Simulation summary

Calculations on orthorhombic GaNi$_{5}$Y$_{12}$ in Immm with r2SCAN yield an average Bader charge of Y of 1.07 e, an average Bader charge of Ni of -2.08 e and an average Bader charge of Ga of -2.44 e.